Calculated properties

## Na3SnS3 in C2/m
r2SCAN+rVV10 results
mass density: 2.64 g/cc
energy above the lowest-energy combination of other phases: 101 meV/atom
cohesive energy: 3.31 eV atom⁻¹

## KTaTe2 in P63/mmc
DFT-r2SCAN results
mass density: 7.04 g/cc
energy above the lowest-energy combination of other phases: 124 meV/atom
cohesive energy: 3.99 eV atom⁻¹